Q: What does DD-r2SCAN give for a substitutional Ru dopant in diamond-cubic germanium (spin-polarized, total moment 0 μB at charge state 0 and 1 μB at charge state -1) (remark: one charge would lose its carrier to a band)?
A: The configuration-coordinate difference ΔQ between the q = 0 and q = -1 equilibrium geometries is 2.29 amu^½ Å and the maximum ionic displacement between the 0 and -1 charge states is 0.10 Å.

Q: What does rev-vdW-DF2 give for the reaction AlCl3F* → AlCl2F* + Cl* on Al/Rh-terminated RhAl(110)?
A: The dTS(Al-Cl), breaking bond is 2.35 Å, the transition-state imaginary-mode wavenumber with immobile slab atoms, sign dropped is 54 cm⁻¹, the net adsorbate charge at the transition state from Bader analysis is -0.80 e and the change in forward activation energy on including zero-point energy is -0.02 eV.

Q: What does ωB97M-V//ωB97X-D3(BJ) give for the gas-phase protolysis CoCp2 + CH3OH → Co(CH3O)Cp + CpH (remark: this method missed its lab check on activation energies; the saddle lies below the separated products)?
A: The ΔH‡(298 K) from separated reactants on the quartet surface is 68.8 kJ/mol.

Task: estimate the RPBE ΔSCF on r2SCAN+rVV10 geometries result for a surface Co atom (bonded to 9 Co; level with the surface's top heavy atom; one of 16 alike) of adsorbate-free Co(0001) (remark: about the mean of a spin-split line).
Answer: Co 2p3/2 CLS relative to the substrate component -0.15 eV

Task: estimate the BEEF-vdW on rev-vdW-DF2 geometries result for an ordered monolayer of the carboxylic acid C7H6O2 (R-COOH → RCOO* + H*, R = phenyl, H* on a surface anion) on clean monoclinic WO3(001) (remark: not checked against measurements; a small difference, which magnifies errors; at one density or more, protons moved, so the layer isn't quite the equation's product).
Answer: differential reaction energy per molecule from 1.84 to 3.69 molecules/nm² (negative = favorable) -1.1 eV

Task: estimate the transition-state theory on r2SCAN+rVV10 result for MoO2Cl2 adsorbed on a full inhibitor layer of bis(dimethylamino)dimethylsilane (bound by SiMe2(NMe2)2 → SiC6H17N2* + ½ H2; 1.9 per nm²), less one molecule per cell, on clean ruthenium (0001) surface (1.57 nm² supercell) (remark: not checked against measurements; with estimated vibrations).
Answer: Arrhenius desorption activation energy of the intact molecule at 400 °C 3.52 eV, log10 of the desorption prefactor of the molecularly adsorbed species in s⁻¹ at 400 °C 17.4, log10 of the first-order rate constant for molecular desorption in s⁻¹ at 250 °C -16.6, log10 of the first-order rate constant for molecular desorption in s⁻¹ at 400 °C -9.0 and log10 of the first-order rate constant for molecular desorption in s⁻¹ at 550 °C -4.2

Q: What does ωB97M-V//ωB97X-D3(BJ) give for the ligand-exchange pathway from SiCl(CH3)3 + AlCl3 to SiCl2(CH3)2 + Al(CH3)Cl2 in the gas phase (remark: not checked against measurements)?
A: The 298 K activation enthalpy for the singlet channel measured from the separated-reactant asymptote is 124.6 kJ/mol.

Q: What does r2SCAN+rVV10 give for polar orthorhombic (Pca21) Hf0.5Zr0.5O2 with Sc on 6.25% of the cation sites and compensating vacancies on 1.56% of the O sites ((111) film at +1% biaxial strain, one quasi-random Hf15Zr15Sc2O63 cell)?
A: The effective coordination number of oxygen is 3.4 and the mean O bond length is 2.140 Å.

Q: What does r2SCAN+rVV10 give for NbCl5 adsorbed on the α-cristobalite SiO2 (101) surface with 2.4 OSiMe3 nm⁻² and 2.4 OH nm⁻² (associative (non-dissociative) adsorption at 0.61 nm⁻²) (remark: not checked against measurements; distant slab atoms move, so it may depend on the cell's size; one of several forms of this termination)?
A: The binding energy to the surface (negative if bound) is -0.84 eV.

Task: estimate the LDA on r2SCAN+rVV10 geometries result for an unsupported (011) thin film of polar orthorhombic HfO2 (space group Pmn21) with a thickness of 3 metal-atom layers (bare slab, face polarity assigned from the unrelaxed cut, indices in the 3.4 × 5.1 × 3.8 Å basis) (remark: not checked against measurements; the film left that phase as it relaxed, and what it became depends on the search).
Answer: slab energy in excess of the bulk crystal divided by the total area of both surfaces 1.259 J m⁻², excess energy over the monoclinic bulk crystal (space group P21/c) 670.0 meV per cation and ΔE_vac (P+ surface minus P− surface) 0.00 eV

Task: estimate the HSE06 result for In-doped tetragonal (P42/nmc) Hf0.5Zr0.5O2 with In on 18.8% of cation sites and compensating vacancies on 4.69% of O sites (zero external stress, random alloy modelled by one Hf13Zr13In6O61 SQS) (remark: not checked against measurements; the tetragonal cell is distorted, and is tetragonal only on average; nearer to cubic than to tetragonal).
Answer: direction-averaged optical permittivity 4.48

Q: What does r2SCAN give for polar o-Hf0.5Zr0.5O2 co-doped with cation-site Nb (6.25%) and anion-site N (3.12%) (zero external stress, one special quasi-random Hf15Zr15Nb2O62N2 cell, domain-wall-free switching with interchange of the spacer and polar layers) (remark: the same calculation in r2SCAN+rVV10 missed its lab check; another path to the same state is lower; real films switch at far lower fields)?
A: The Ec,int from the path's maximum slope, forward direction is 12.0 MV/cm and the intrinsic coercive field from the maximum slope of the switching path, backward is 11.3 MV/cm.

Q: What does r2SCAN-D4//ωB97X-D3(BJ) give for the gas-phase dissociative ionization e⁻ + SnCl3(SMe) → SnCl3 + SMe⁺ + 2 e⁻ (remark: not checked against measurements)?
A: The thermodynamic threshold energy at 0 K is 11.65 eV.

Q: What does optB86b-vdW give for a 5-layer stack of InSe in AbbA CaaC AbbA CaaC AbbA stacking (stacking sequence read from the bottom up, capital letters denote anions) (remark: not checked against measurements)?
A: The avg. ESP at layer 2 atoms minus avg. ESP at layer 1 atoms (bottom-up numbering) is 30.6 mV, the avg. ESP at layer 3 atoms minus avg. ESP at layer 2 atoms (bottom-up numbering) is -9.3 mV, the avg. ESP at layer 4 atoms minus avg. ESP at layer 3 atoms (bottom-up numbering) is 9.3 mV and the avg. ESP at layer 5 atoms minus avg. ESP at layer 4 atoms (bottom-up numbering) is -30.6 mV.

Q: What does r2SCAN on HSE06 geometries give for Ge on Si's site next to interstitial H in β-Si3N4 (P63/m) (charge 0, spin 1/2, about Cs symmetry, nucleus: N with 2 Si at 1.72 Å and 1 Ge at 1.85 Å, 1.85 Å from the atom with the most spin) (remark: this charge is never the stable one; in a test radical the isotropic part was over 25% off the all-electron value)?
A: The ¹⁴N Fermi contact hyperfine constant is 14.7 MHz and the dipolar hyperfine coupling T of ¹⁴N (A∥ = A_iso + 2T) is 8.34 MHz.

Q: What does ωB97M-V//ωB97X-D3(BJ) give for gaseous CH3CHI (remark: not checked against measurements)?
A: The adiabatic ionisation potential (AIP) is 7.61 eV.

Q: What does PBEsol on r2SCAN geometries give for Al at an interstitial site in hexagonal tantalum diboride (P6/mmm) (remark: not checked against measurements; it pushes an atom of B off its site)?
A: The E_sol(Al) vs. bulk Al is 8.35 eV.

Task: estimate the r2SCAN ΔSCF result for an In atom (neighbours O at 2.06, 2.12, 2.18, 2.31 and 2.63 Å; H at 1.76 Å; nearest metal Ga at 3.12 Å; 1.76 Å from the defect) at an O vacancy holding two H (charge +2; as one H on metal and a hydroxyl; the missing O was bonded to 2 In, 1 Ga and 1 Zn; nearest metals Zn at 2.0 Å, Ga at 2.1 Å, In at 2.5 Å, In at 2.9 Å and Ga at 3.2 Å) in non-crystalline In–Ga–Zn oxide with [In]:[Ga]:[Zn] = 1:2:1 (remark: not checked against measurements; a learned potential made the glass; without the cell's charged background, about 0.2 eV higher per unit of positive charge).
Answer: ΔBE(In 3d) relative to the In mean in the defect-free film 0.09 eV

Task: estimate the HSE06 result for Ta substituting for Ga in wurtzite gallium nitride (most stable configuration of each charge state) (remark: not checked against measurements).
Answer: (+2/+1) thermodynamic transition level above the valence band edge 2.95 eV, pressure dependence of the (+2/+1) level above EV, d(ET − EV)/dP -4 meV/GPa and pressure coefficient of EC − ε(+2/+1) 42 meV/GPa

Task: estimate the r2SCAN result for C on the Si site at the coincidence interface between tetragonal MoSi2(110) and Ti-terminated TiN(111) (solute coverage 1 atom per 0.71 nm², 4:9 coincidence cell, 0.1° rotation, TiN strained 0.9% and 0.6%) (remark: this method missed its lab check; an idealized interface, with no sites tried inside the TiN; the conductor would break within itself first).
Answer: change in ideal work of separation per segregant atom, Rice-Wang thermodynamic model, segregant on the TiN fracture surface (negative if embrittling) -0.66 eV and W_sep(segregated) − W_sep(clean) per unit area, solute on the TiN fracture surface -0.15 J m⁻²

Q: What does scalar-relativistic r2SCAN give for an isolated pair of neutral I and Pt atoms (lowest electronic state found, relative to the separate atoms) (remark: not checked against measurements; lacks spin-orbit coupling, which matters here)?
A: The interaction energy at a separation of 2 Å is -0.549 eV and the interaction energy at a separation of 2.2 Å is -2.668 eV.

Task: estimate the rev-vdW-DF2 result for T1-pentamolybdenum trisilicide.
Answer: nearest-neighbor Mo-Mo distance 2.452 Å, nearest Mo–Si separation 2.533 Å and nearest-neighbor Si-Si distance 2.452 Å

Task: estimate the r2SCAN result for InP (F-43m) with Be on 6.25% of the In sites (1.2×10²¹ cm⁻³) (periodic array of neutral dopants, at the undoped r2SCAN+rVV10 lattice, no spin-orbit coupling) (remark: not checked against measurements).
Answer: rigid-band EV − EF of the undoped host at the same hole density 0.273 eV and DOS(EF) of the pristine host under equivalent rigid-band hole doping 7.1e+21 per eV per cm³

Q: What does scalar-relativistic LDA give for the Si–Si pair (neutral atoms, isolated) (zero of energy at infinitely separated atoms, lowest electronic state obtained) (remark: not checked against measurements)?
A: The interaction energy at a separation of 0.125 Å is 10012.7 eV, the interaction energy at a separation of 0.15 Å is 7362.3 eV, the interaction energy at a separation of 0.2 Å is 4307.7 eV, the interaction energy at a separation of 0.25 Å is 2704.7 eV, the interaction energy at a separation of 0.3 Å is 1805.4 eV and the interaction energy at a separation of 0.35 Å is 1275.4 eV.